Calculated properties

| formula | symmetry | case | functional | remark | electron effective mass [electron masses] |
|---|---|---|---|---|---|
| LuGa2AlO6 | R3 | - | DFT-PBE | - | 0.30 |
| murdochite-type Mg6MnO8 | - | - | DFT-PBEsol | - | 3.12 |
| zinc beryllium nitride ZnBe2N2 | P-3m1, No. 164 | - | rSCAN | - | 0.32 |
| SnO | Pmn21 | - | PBE+D3(BJ) | - | 0.31 |
| titanium tin platinum sulfide TiSnPt2S8 | C2/m, No. 12 | - | GFN1-xTB (tight binding) | doubtful: it relaxed to a cell whose proportions differ from the given one's by over 8% | 0.92 |
| barium zirconium hafnium oxide Ba3ZrHf2O9 | P4/mmm, No. 123 | - | DFT (LDA) | - | 0.49 |
| Lu2Ge2O5 | P-3m1 | at 6 GPa | DFT (r2SCAN) | - | 0.38 |
| PbSi5N8 | R-3m | - | DFT-PBEsol | - | 0.29 |
| strontium bismuth niobium oxide Sr2BiNbO6 | Pmm2, No. 25 | under 8 GPa | DFT-PBE | - | 1.39 |
| ordered Sn0.5Ge0.25Si0.25O2 | C2/m, No. 12 | - | LAK | - | 0.27 |
| aluminum zirconium oxide Al2ZrO5 | Cmcm, No. 63 | +1% biaxial strain parallel to (001) | DFT (r2SCAN) | - | 1.45 |
| GaBP2 | R3m, No. 160 | - | PBEsol+SOC | - | 0.32 |
| pyrophanite (MnTiO3) | R-3 | on the lattice of ZnTiO3 | WC | - | 1.86 |
| magnesium zinc oxide MgZn5O6 | P3m1, No. 156 | +2% biaxial strain parallel to (0001) | DFT-PBEsol | doubtful: the differences between the cells may be largely numerical noise or rounding | 0.17 |
| gold lead sulfide Au2PbS3 | Cc, No. 9 | under uniaxial strain of +1% in the [010] direction | optB86b-vdW | - | 0.35 |
| HfSiO4 | Imm2, No. 44 | - | DFT-PBEsol | - | 0.66 |